Experimentally, HfSi (Pnma) has a formation enthalpy of -142 kJ/mol (298 K).
Q: What does DFT-HSE06 give for cubic HfSi in F-43m (remark: doubtful: it includes the strain energy of another functional's geometry)?
A: The formation energy is 0.5 eV per atom.

Q: What does DFT-r2SCAN give for monoclinic Mn<sub>3</sub>Pt<sub>5</sub> in P2/m (remark: doubtful: it includes the strain energy of another functional's geometry)?
A: The formation energy is -0.6 eV per atom.

Q: What does BEEF-vdW give for RhCo4Ga5 in P4/mmm (+0.5% uniaxial strain along [001])?
A: The density of states within about 0.2 eV of the Fermi level is 0.505 states/eV per atom, the spin polarisation near the Fermi level is 32.39 % and the largest spin moment on one atom is 0.278 μB.

Task: estimate the SCAN result for tetragonal K<sub>5</sub>AuO<sub>2</sub>Se in P4/mmm (remark: doubtful).
Answer: hole mass (harmonic mean over directions) 2.235 m_e

Q: What does r2SCAN+rVV10 give for CdSc2HfO6 in P-6m2 (remark: doubtful: it includes the strain energy of another functional's geometry)?
A: The formation energy is -3.1 eV per atom.

Q: What does DFT-r2SCAN give for monoclinic Be<sub>2</sub>Si<sub>2</sub>PAs<sub>3</sub> in C2?
A: The formation energy is -0.3 eV per atom.

Q: What does MACE-MPA-0 (machine-learned potential) give for tetragonal CaLaNi<sub>4</sub>Ge<sub>4</sub> in P4/mmm (remark: without LO-TO splitting)?
A: The highest zone-center phonon is 222 cm⁻¹.

Task: estimate the DFT-PBEsol result for rhombohedral MgLa<sub>2</sub>CrO<sub>6</sub> in R-3 (+1.6% biaxial strain in the (0001) plane, other dimensions held).
Answer: magnetic moment 0.2 μB per atom